When the (10-11) surface of MgNi6Ga8 [R-3] (11.2 Å film) is calculated with PBEsol, the density of states within about 0.2 eV of the Fermi level is 0.379 states/eV per atom.
When TaWC2 [P-6m2] is calculated with r2SCAN+SOC, the density of states within about 0.2 eV of the Fermi level is 0.439 states/eV per atom.
When the (010) face of BaAg5Ga2 [Immm] (film thickness 3.8 Å) is calculated with HSE06, the density of states within about 0.2 eV of the Fermi level is 0.398 states/eV per atom.
We ran r²SCAN on the (100) face of CoNiSi2 [P2_1] (film thickness 13.2 Å) and found that its density of states within about 0.2 eV of the Fermi level is 0.306 states/eV per atom.
When the (100) face of IrAu2Zn5 [I4/mmm] (film thickness 8.0 Å) is calculated with r²SCAN, the density of states within about 0.2 eV of the Fermi level is 0.265 states/eV per atom.
When the (10-10) face of Ti3Ni3GeSi2 [P-62m] (film thickness 5.3 Å) is calculated with HSE06, the density of states within about 0.2 eV of the Fermi level is 0.478 states/eV per atom.
When the (010) face of Fe4Pd3Ni [C2/m] (film thickness 6.8 Å) is calculated with PBEsol, the density of states within about 0.2 eV of the Fermi level is 0.947 states/eV per atom and the largest spin moment on one atom is 3.123 μB.
When a (010)-cut slab of MgPd3P (about 8 Å thick, orientation given in the ordered crystal's axes, with zinc in place of the outermost magnesium) is calculated with HSE06, the density of states within about 0.2 eV of the Fermi level is 0.359 states/eV per atom.